Calculated properties

[r²SCAN+rVV10] a-In2O3-Ga2O3-SnO2-ZnO (15.5 mol% SnO2, 12.1 mol% ZnO and 10.3 mol% Ga2O3, balance In2O3) (remark: a learned potential made the glass): harmonic heat capacity at 500 K = 0.436 J g⁻¹ K⁻¹, harmonic heat capacity at 600 K = 0.448 J g⁻¹ K⁻¹